DFT results

| compound | symmetry | system | method | remark | result |
|---|---|---|---|---|---|
| In-Ga-Zn oxide (amorphous, 1:4:1 metal atomic ratio) | - | Ga atom (bonded to 4 O; 3.25 Å from the defect) at an O vacancy holding one H (charge +1; as H on metal; the missing O was bonded to 1 In and 3 Ga; nearest metals Ga at 1.9 Å, Ga at 2.1 Å, Ga at 2.5 Å, In at 2.5 Å and Ga at 3.2 Å) | r2SCAN | not checked against measurements; a learned potential made the glass; without the cell's charged background, about 0.2 eV higher per unit of positive charge; with the core hole its sign may differ | initial-state Ga 1s binding-energy shift (relative to its element's mean in the defect-free film) 0.24 eV; initial-state Ga 1s binding-energy shift (relative to the same atom without the defect) 0.00 eV |
| six-coordinate site of α-AlF3(01-12) | - | reaction Al(acnac)* + F* + Hacnac(g) → Al(acnac)2* + HF(g) (acnac = 4-iminopent-2-en-2-olate) at a top Al atom (originally bonded to 6 F), 1.92 nm² slab cell | ωB97M-V//r2SCAN+rVV10 | not checked against measurements; a state may be metastable | reaction energy of the ligand's uptake -0.14 eV |
| Hf0.5Zr0.5O2 (polar orthorhombic, No. 29) doped with Zn and W on 3.12% and 3.12% of the cation sites respectively | - | fully relaxed (zero stress), one Hf15Zr15ZnWO64 SQS realization, single ferroelectric domain, Voigt axes 1 ∥ long lattice vector and 3 ∥ P counted from fluorite | HSE06 | not checked against measurements | piezoelectric constant d33 -1.8 pm/V; piezoelectric constant d31 -7.7 pm/V; piezoelectric constant d32 -1.7 pm/V; piezoelectric constant d15 -5.5 pm/V; piezoelectric constant d24 5.9 pm/V; piezoelectric constant d33,f of a clamped film (along c) -4.04 pm/V |
| In-Ga-Zn oxide (amorphous, 2:1:3 metal atomic ratio) | - | hydroxyl's H at an O vacancy holding two H (charge +2) | HSE06 on r2SCAN geometries | such values missed their lab check, which had only other elements; a learned potential made the glass; some sites include a lasting rearrangement of the glass | size of the quadrupole coupling C_Q of ²H (mean over 7 sites) 0.216 MHz; size of the quadrupole coupling C_Q of ²H (lowest of 7 sites) 0.119 MHz; size of the quadrupole coupling C_Q of ²H (highest of 7 sites) 0.302 MHz; scatter (1σ) of the size of the quadrupole coupling C_Q of ²H (over 7 sites) 0.067 MHz |
| wurtzite GaN | P63mc, no. 186 | (Cd(Ga)–S(N)) defect complex, +1 charge state, S = 1/2, symmetry close to C1 | HSE06 | - | net spin on all the Cd atoms 0.04 electrons; net spin on all the Ga atoms -0.03 electrons; net spin on all the N atoms 0.97 electrons; net spin on all the S atoms 0.02 electrons |
| La on Si's site near the interface of SiO2 on the polar faces of 4H-SiC | - | 0.9 Å into the 4H-SiC from interface 2, the C face, (000-1), of 4H-SiC against SiO2, at a site bonded to 4 C | r2SCAN | one site in one model; includes a wider rearrangement of the stack; not converged with the cell's size; its depth differs with its charge | effective correlation energy U (charge -2) -2.33 eV |
| OH-functionalized amorphous Ta2O5 at 4.7 OH/nm² | - | etch step HBr(g) → Br (held as an anion, near the surface but with no covalent bond to it) + H (on 1 O) (HBr splitting its H-Br bond, starting over Ta and O), A_cell = 1.27 nm² | RPBE//r2SCAN+rVV10 | not checked against measurements; one patch of a glass that a learned potential made; the surface is metastable, as it has a lower form | adsorption energy before reaction (negative if bound) 0.08 eV; reaction energy (from the separated reactants to the product) -0.36 eV |
| the aqueous oxidation of the Si-Ge bond of Si(GeH3)(OH)2-GeH3 (a cluster model of SiGe) by HO2⁻ | - | 6 further explicit waters, etchant at 1 mol/L, multistep oxidation | LC-ωPBE-D3(BJ)/SMD//B3LYP-D4 | this method missed its lab check | Gibbs energy of the reactant complex relative to the separated reactants (25 °C) -15.3 kJ/mol; Gibbs energy of the first transition state relative to the separated reactants (Si-O forms, 25 °C) 30.9 kJ/mol; Gibbs energy of the intermediate relative to the separated reactants (adduct, 25 °C) 9.7 kJ/mol; Gibbs energy of the second transition state relative to the separated reactants (Ge-O forms, Si-Ge breaks, O-O breaks and H transfer, 25 °C) 47.5 kJ/mol; Gibbs energy of the product complex relative to the separated reactants (25 °C) -466.5 kJ/mol |
| SiO2(101) (α-cristobalite, 4.9 single silanols/nm²) | - | band of the antisymmetric deformation of CH3 bonded to C (2 modes per cell) at the reacting site after the step O-H* + SiMe3(OEt) → O-SiMe2(OEt)* + CH4, 1.6 nm² per periodic cell | PBEsol | such values missed their lab check in r2SCAN+rVV10; the product may have lower forms | harmonic wavenumber (intensity-weighted mean) 1413 cm-1 |
| uncovered (110) face of tungsten | - | N atom (in CH3N; bonded to C, and to 3 W of the surface) of the adsorbed product of the step NMe2* → NMe* + CH3* (earlier: NMe2 is adsorbed alone), coverage = 0.88/nm2 | r2SCAN ΔSCF on r2SCAN+rVV10 geometries | not checked against measurements; the product may have lower forms | core-level N 1s binding-energy shift (relative to N bonded to H and 2 C in gaseous HNMe2, after adding the adsorbate-free surface's work function) -2.47 eV; initial-state part of the N 1s shift (relative to N bonded to H and 2 C in gaseous HNMe2, after adding the adsorbate-free surface's work function) 1.89 eV; final-state (screening) part of the N 1s shift (relative to N bonded to H and 2 C in gaseous HNMe2, after adding the adsorbate-free surface's work function) -4.36 eV |
| Si–Si bond cleavage in the silicon cluster model SiH3-SiH3 by HF2⁻ in aqueous solution | - | 1 extra explicit H2O, 1 M etchant, associative mechanism | LC-ωPBE-D3(BJ)/SMD//B3LYP-D4 | this method missed its lab check; in ωB97M-V/SMD it lies below a neighboring minimum, so is no barrier from that side; the vibrations don't confirm a saddle; with so few waters the separated reactants lie too high, so the etchant seems too reactive | Gibbs energy of the first transition state relative to the separated reactants (Si-F forms, 25 °C) 68.4 kJ/mol |
| a-GaZnO (Ga:Zn = 5:1) | - | Ga atom (neighbours O at 1.88, 1.92, 1.93 and 1.98 Å; H at 1.66 Å; nearest metal Ga at 2.80 Å; 1.66 Å from the defect) at interstitial H (charge -1; as H on metal; nearest metals Ga at 1.7 Å, Ga at 1.9 Å, Ga at 2.7 Å, Ga at 3.3 Å and Ga at 3.4 Å) | LAK ΔSCF on r2SCAN geometries | not checked against measurements; a learned potential made the glass; usually not the lowest form at this charge; without the cell's charged background, about 0.2 eV higher per unit of positive charge | core-level Ga 2p binding-energy shift (relative to its element's mean in the defect-free film) -0.25 eV |
| (CH3)3CNH2(ads) → CH3C(CH2)(CH3)NH2(ads) + H(ads) on Rh(111) at a F precoverage of 9.9 nm⁻² | - | slab cell with a surface area of 1.01 nm² | r2SCAN+rVV10//rev-vdW-DF2 | the same calculation in rev-vdW-DF2 missed its lab check on clean surfaces' barriers; the slab's lower magnetic state isn't used | activation barrier from the adsorbed reactant 0.57 eV; energy of the transition state less that on the clean surface, both relative to the gas -1.03 eV |
| ZnEt2 adsorbed on bare tetragonal SrTiO3(001), SrO-ended | - | intact molecule, surface coverage 0.83 nm^-2 | r2SCAN+rVV10 | the real surface's reconstruction is left out | shortest bond from adsorbate Zn to surface Sr 3.21 Å; shortest bond from adsorbate C to surface Sr 2.99 Å; shortest bond from adsorbate Zn to surface O 1.96 Å; largest change in Zn-C bond length on adsorption 0.078 Å |
| shorted MIM capacitor with a wurtzite Al0.67Sc0.33N(0001) dielectric and W(110) electrodes | - | 8 cation planes thick, ordered alloy with zigzag chains of the rarer cation, bcc W strained to fit the film, abrupt single-domain model, with 2/3 N added for each outermost cation at its top interface, polarized toward the top interface | RPBE on r2SCAN+rVV10 geometries | not checked against measurements | shift of the top interface's electron barrier from the stoichiometric interface's 0.47 eV |
| HfO2 (polar orthorhombic, No. 29) doped with Mg and Nb on 3.12% and 6.25% of the cation sites respectively | - | fully relaxed, single Hf29Nb2MgO64 SQS | PBEsol | not checked against measurements | mean optical permittivity 5.24 |
| reactant complex of the gas-phase abstraction Pt(CH3)2(cod) + NH2 → Pt(CH2)(CH3)(cod) + NH3 | - | doublet; cod: 1,5-cyclooctadiene | r2SCAN-D4//ωB97X-D3(BJ) | not checked against measurements | enthalpy at 298 K relative to the separated reactants -43.8 kJ/mol |
| Pt_Ta defect at a depth of 0.9 Å in N-terminated ε-TaN(10-11) | - | - | RPBE on rescaled rev-vdW-DF2 geometries | the same calculation in rev-vdW-DF2 missed its lab check on pure metals; a host atom moved far off its site | substitution energy (Pt taken from solid Pt, Ta returned to solid Ta) 1.89 eV; segregation energy (from the like site 3.3 Å deep, negative if this site is favored) -1.83 eV |
| zinc-blende SiGe | - | point defect Pd(Si), an ordered alloy, charge +1, spin 1/2, about C3v symmetry, nucleus: Ge with 3 Si at 2.39 Å and 1 Pd at 2.43 Å, with the most spin | r2SCAN on HSE06 geometries | sensitive to the k-mesh | net spin on the atom (in its Voronoi cell) 0.240 electrons |
| wurtzite AlN | - | (Hf(Al)–S(N)) defect complex, charge +1, spin 1/2, about Cs symmetry, nucleus: Al with 3 N at 1.85 to 1.86 Å and 1 S at 2.21 Å, 3.83 Å from the atom with the most spin | HSE06 | the isotropic part lacks core polarization | isotropic ²⁷Al hyperfine coupling a 42.4 MHz; axial ²⁷Al hyperfine coupling b (A∥ = a + 2b) 3.72 MHz |
| IrO2 | P42/mnm, no. 136 | Cr in solid solution, chemical potentials bounded by the elemental phases or spontaneous vacancy formation, competing compounds not considered | PBEsol on r2SCAN geometries | the same calculation in r2SCAN missed its lab check | equilibrium activation energy of diffusion by Ir vacancies, from its most stable site (Ir-rich) 7.31 eV; equilibrium activation energy of diffusion by Ir vacancies, from its most stable site (O-rich) 4.66 eV |
| β-Si3N4(0001) functionalized with 6.0 NH2 and 6.0 NH per square nanometer | - | reaction N-SiHCl2* + H → N-SiCl2* + H2 (hydrogen abstraction by a radical; following N-H* + SiHCl3 → N-SiHCl2* + HCl; the grafted Si is bonded to one NH of the surface), A_cell = 1.50 nm² | HSE06-D3(BJ)//r2SCAN+rVV10 with a ωB97M-V cluster correction | not checked against measurements; no saddle was found | overall barrier (largest rise from any state to a later one, desorption included) 0.05 eV |
| monoclinic ZrO2 | P21/c | Y on Zr's site next to interstitial H, charge -1, spin 1/2, about C1 symmetry, nucleus: Zr with 7 O at 2.14 to 2.26 Å and 1 H at 2.35 Å, with the most spin | PBEsol on HSE06 geometries | this charge is never the stable one | net spin on the atom (in its Voronoi cell) 0.269 electrons |
| otherwise H-saturated 4H-SiC(0001) | - | reaction PH3(g) → PH2* + H* (dissociative adsorption) at two neighbouring top atoms (bare Si and bare Si), in-plane supercell area 0.98 nm² | transition-state theory on HSE06-D3(BJ)//r2SCAN+rVV10 | r2SCAN+rVV10 missed its lab check on barriers; a spin crossing wasn't calculated | log10 of the rate constant of crossing the barrier in s⁻¹ (from the adsorbed state, 1600 °C) 12.7 |